Simulation summary

compound & system & functional & result \\
\hline
gaseous MgEtCl & name: chloro(ethyl)magnesium & ωB97M-V//ωB97X-D3(BJ) & Mg 3s character of the excess-electron orbital in the relaxed anion 50 %; C 2p character of the excess-electron orbital in the relaxed anion 9 %; C 2s character of the excess-electron orbital in the relaxed anion 4 %; share of the attached electron's orbital in the relaxed anion not accounted for by the isolated atoms' occupied shells 31 %; RMS radius of the excess-electron orbital in the relaxed anion 2.7 Å \\
NiCp2 adsorbed on Ni/Si-terminated NiSi(111) precovered with 1.3 (Cp) per nm² & 1.54 nm² cell & rev-vdW-DF2 & shortest C-Si distance (adsorbate C, surface Si) 1.98 Å; longest intra-adsorbate Ni-C bond length 2.17 Å; r$_{max}$(C–C), adsorbate-internal bonds 1.58 Å \\